formula, space group, system, theory, remark, result
the aqueous cleavage of the Si-H bond of SiH(NH2)2-H (a cluster model of hydrogen-rich nitride or polysilazane) by OH⁻, -, "3 further explicit waters, etchant at 1 mol/L, associative path", B3LYP-D4/C-PCM, this method missed its lab check, Gibbs energy rise at 25 °C (between the two points that set ωB97M-V's barrier) 63.1 kJ/mol
PtF6 adsorbed on Si-terminated PtSi(011) (axes b < a < c) precovered with 3.8 CH3 per nm², -, in-plane cell area 1.58 nm², r2SCAN+rVV10//rev-vdW-DF2, the same calculation in rev-vdW-DF2 missed its lab check on clean surfaces; an adsorbed state may be short-lived; it may split as it lands, adsorption energy (negative if bound) -7.66 eV
an adatom of Ni on free-standing monolayer WS2 (2H) under 4% biaxial tension, -, -, HSE, such values missed their lab check, transition level above valence band (+1/0) 0.53 eV; transition level below conduction band (+1/0) 0.85 eV; transition level relative to the vacuum level (+1/0) -5.35 eV
wurtzite-type GaN with magnesium substituted on 4.17% and germanium on 4.17% of the cation sites, -, "stress-free, single Ga44Mg2Ge2N48 special quasirandom structure, collective polarization reversal through the hexagonal-BN-like intermediate", r2SCAN+rVV10, -, mean travel of the anions relative to the cations 1.274 Å; effective charge of an anion over its travel -2.97 e
diamond cubic Si, Fd-3m, "substitutional Au atom complexed with an interstitial Cr atom, charge +1, spin 1, about C3v symmetry, nucleus: Si with 3 Si at 2.33 Å and 1 Au at 2.36 Å, 4.95 Å from the atom with the most spin", r2SCAN on HSE06 geometries, may be spin-contaminated; the isotropic part lacks core polarization, isotropic ²⁹Si hyperfine coupling a 12.2 MHz; axial ²⁹Si hyperfine coupling b (A∥ = a + 2b) 8.98 MHz
bare C-type (bixbyite) Y2O3(111), -, "etch step *Y + *OH + HCl(g) → *Y-Cl + H2O(g) (HCl turning OH into H2O; once the site has reacted with 1 HCl), simulation cell of 1.94 nm²", HSE06-D3(BJ)//r2SCAN+rVV10, -, "lowest unoccupied level of the slab (after the step, with any gaseous product gone, relative to vacuum) -2.32 eV"
interstitial H in amorphous In-Sn oxide (In:Sn = 9:1), -, -, DD-PBE0, "a learned potential made the glass; not checked against measurements; some of its traps are shallow in r2SCAN, and may ionise in a larger cell", "standard deviation over samples of the transition level (+1/-1, between each charge's most stable site) 0.06 eV"
bixbyite-structure In2O3(111) surface hydroxylated with 3.4 bridge-bonded OH per nm², -, "reaction O-H* + GaMe3 → O-GaMe2* + CH4 (first ligand exchange), A = 1.78 nm² per surface cell", RPBE//r2SCAN+rVV10, r2SCAN+rVV10 missed its lab check on barriers; a higher saddle may lie on the way, "activation barrier (from the adsorbed state) 0.64 eV; transition-state energy (relative to the separated reactants) 0.69 eV; reverse barrier (from an intermediate) 1.64 eV; overall barrier (largest rise from any state to a later one, desorption included) 0.69 eV"
rutile O2Sn, -, "Ru incorporated on the Sn sublattice, charge +1, spin 3/2, about D2h symmetry, nucleus: Ru with 6 O at 1.95 to 1.98 Å, part of the defect and with the most spin", DD-PBE0 on HSE06 geometries, not checked against measurements, quadrupole coupling eQVzz/h of ¹⁰¹Ru 49.2 MHz
bare Rh(111), -, "band of the antisymmetric Ti-Cl stretch of Cl bonded to Rh and Ti (one mode per cell) at the reacting site after the step TiCl3* → TiCl2* + Cl* (earlier: TiCl4 dissociates at its bond to Cl), 1.0 nm² cell", r2SCAN+rVV10, the product may have lower forms, mean length of the stretching bonds 2.321 Å; Cartesian force constant between the bond's two atoms (along the bond) 7.7 eV/Å²
ordinary-density a-SiO2 constructed with a bond-switching algorithm, -, "one Cl2 molecule, energetically preferred site in one glass model, centered 3.42 Å from the nearest atom of the unperturbed network, closest approach Cl–O at 3.04 Å, guest at rest", r2SCAN+rVV10, the glass is a bond-switching model, Bader charge of the molecule 0.00 e; bond length in the molecule 1.987 Å; largest displacement of an atom of the glass 0.04 Å; strain energy of the glass 0.00 eV
polar Pca2₁ phase of HfO2 with 6.25 cat.% La and 6.25 cat.% V, -, "fully relaxed Hf28La2V2O64 supercell, one special quasi-random structure", r2SCAN+rVV10, -, mean Born effective charge of La 4.36 e; mean Born effective charge of Hf 5.23 e; mean Born effective charge of V 5.40 e; mean Born effective charge of O -2.59 e
o-HfO2, Pca2_1, "native O interstitial, total magnetic moment 1 μB for q = -1 and 0 μB for q = -2", r²SCAN, one charge is never the lowest (negative U); from an extrapolated curve; such values missed their lab check, "relaxation energy (charge -1, from the geometry of charge -2) 1.18 eV; Huang Rhys factor (charge -1, from the geometry of charge -2) 38"
N vacancy near the interface of Si3N4 on the polar faces of GaN, -, "6.0 Å into the GaN from interface 2 (N-face (000-1) GaN against Si3N4), site bonded to 4 Ga", HSE, one site in one model; this method missed its lab check, transition level above valence band of GaN (+3/+1) 0.44 eV; transition level below conduction band of GaN (+3/+1) 2.77 eV; transition level above valence band of amorphous Si3N4 (+3/+1) 0.19 eV; transition level below conduction band of amorphous Si3N4 (+3/+1) 4.25 eV; transition level above valence band of GaN (+1/0) 2.95 eV; transition level below conduction band of GaN (+1/0) 0.26 eV
shorted metal-ferroelectric-metal structure of Pca2_1 Hf0.5Zr0.5O2(001) with W(110) as top and bottom electrodes, -, "8 cation planes thick, ordered alloy, bcc W strained to fit the film, abrupt single-domain model, polarization counted from cubic fluorite, with Sr in place of all the outermost cations and 1 O removed for each outermost cation at its top interface, polarized away from the top interface", r2SCAN+rVV10, not checked against measurements, out-of-plane polarization in the film's middle as a share of the bulk's 115 %
Mo(N(CH3)2)4 on the Si termination of Mo5Si3(110), -, -, r2SCAN+rVV10//rev-vdW-DF2, "the same calculation in rev-vdW-DF2 missed its lab check on binding energies; some starts fell apart, so it may be short-lived", harmonic free energy of adsorption at 10 Pa (200 °C) -0.92 eV; harmonic free energy of adsorption at 10 Pa (300 °C) -0.56 eV; harmonic free energy of adsorption at 10 Pa (400 °C) -0.21 eV
surface reaction CCCH2CHC(O)O_ads → CCCH2CC(O)O_ads + H_ads on single-crystal Ir(100), -, -, optB88-vdW//rev-vdW-DF2, the same calculation in rev-vdW-DF2 missed its lab check, activation barrier from the adsorbed reactant 0.59 eV
formation of MoO(CH2CHCHCH2)2 and N2 from Mo(CH2CHCHCH2)2 and N2O by gas-phase O-atom transfer, -, -, transition-state theory with Eckart tunneling on ωB97M-V//ωB97X-D3(BJ), "this method missed its lab check on rates; needs a change of spin, so may be far slower; overstated, as the saddle lies below the reactants; a far lower saddle may exist", "log10 of the reaction probability per collision (100 °C, triplet path, high-pressure limit) 0.0; log10 of the reaction probability per collision (200 °C, triplet path, high-pressure limit) -0.2; log10 of the reaction probability per collision (300 °C, triplet path, high-pressure limit) -0.6; log10 of the reaction probability per collision (400 °C, triplet path, high-pressure limit) -1.0"
HfO4Zr, Pc, "Sr incorporated on the Hf sublattice complexed with W incorporated on the Hf sublattice, polar orthorhombic phase, Hf and Zr in alternate (001) planes, charge +1, spin 1/2, about C1 symmetry, nucleus: W with 7 O at 1.77 to 2.30 Å, part of the defect, 3.77 Å from the atom with the most spin", HSE, this charge is never the stable one, net spin on the atom (in its Voronoi cell) -0.001 electrons
"amorphous multicomponent oxide with In, Ga and Zn cations in a mole ratio of 5:1:6", -, "Zn atom (bonded to 4 O; 2.73 Å from the defect) at interstitial H (charge +1; as a hydroxyl; nearest metals In at 2.6 Å, Zn at 2.7 Å, In at 2.8 Å, In at 2.8 Å and Ga at 2.9 Å)", r²SCAN, "not checked against measurements; a learned potential made the glass; without the cell's charged background, about 0.2 eV higher per unit of positive charge; with the core hole its sign may differ", initial-state Zn 1s binding-energy shift (relative to its element's mean in the defect-free film) -0.03 eV; initial-state Zn 1s binding-energy shift (relative to the same atom without the defect) 0.11 eV
argutite (GeO2), -, "Ni incorporated on the Ge sublattice, charge -2, spin 1, about D2h symmetry, nucleus: O with 2 Ge at 1.80 Å and 1 Ni at 2.00 Å, 2.0 Å from the atom with the most spin, mean of 2 alike", HSE, -, net p spin on the atom (in its PAW sphere) 0.023 electrons
a single Ir adatom on monolayer 1T-ZrS2, -, -, transition-state theory on HSE06//r2SCAN+rVV10, "the same calculation in r2SCAN+rVV10 missed its lab check on barriers; the prefactor is assumed, and may be tenfold off", rate per path of hopping in the easiest direction (25 °C) 2900 s⁻¹; rate per path of hopping in the easiest direction (100 °C) 270000 s⁻¹; rate per path of hopping in the easiest direction (250 °C) 5.2e+07 s⁻¹; rate per path of hopping in the easiest direction (400 °C) 1e+09 s⁻¹
interstitial H in amorphous In-Al-Zn oxide (In:Al:Zn = 3:1:2), -, 154-atom sample no. 3, HSE06 + transition-state theory with r2SCAN prefactors, "a learned potential made the glass; the activation energy is too high, to judge by measurements on In-Ga-Zn oxides", "log10 of the defect's diffusivity in cm²/s (charge +1, at 100 °C) -20.2; log10 of the defect's diffusivity in cm²/s (charge +1, at 200 °C) -16.1; log10 of the defect's diffusivity in cm²/s (charge +1, at 300 °C) -13.5; log10 of the defect's diffusivity in cm²/s (charge +1, at 400 °C) -11.5"
IrO2, P4_2/mnm, "S_i migration, in its stable configuration S displaces O and occupies its site, along [001], where diffusion is fastest, S2 pressure of 1 bar, dilute limit assumed, compound formation neglected", r2SCAN+rVV10 + harmonic transition-state theory on rescaled r2SCAN geometries and vibrations, not checked against measurements, log10 of the permeability in atoms/(m s) (100 °C) -49.0; log10 of the permeability in atoms/(m s) (400 °C) -19.5; log10 of the permeability in atoms/(m s) (800 °C) -5.7